RPBE//rev-vdW-DF2 predicts that atomic F adlayer on Si-terminated Mo<sub>5</sub>Si<sub>3</sub>(110) (1.01 nm² surface supercell) (remark: not checked against measurements; the surface itself rearranges; at best metastable in rev-vdW-DF2) has a mean reaction energy per adsorbate for forming the adlayer from F<sub>2</sub>(g), at 15.9 nm⁻² of -3.19 eV. RPBE//rev-vdW-DF2 gives atomic Ir adlayer on Al/Ir-terminated IrAl(110) (1.02 nm² surface supercell) (remark: not checked against measurements; lies above a mixture of thinner and denser layers in rev-vdW-DF2) an integral formation energy per adsorbate at 3.9 nm⁻², Ir(s) reference of 1.06 eV, an integral formation energy per adsorbate at 5.9 nm⁻², Ir(s) reference of 0.99 eV, an integral formation energy per adsorbate at 7.8 nm⁻², Ir(s) reference of 0.72 eV, an integral formation energy per adsorbate at 9.8 nm⁻², Ir(s) reference of 0.63 eV, an integral formation energy per adsorbate at 11.7 nm⁻², Ir(s) reference of 0.48 eV and an integral formation energy per adsorbate at 13.7 nm⁻², Ir(s) reference of 0.38 eV.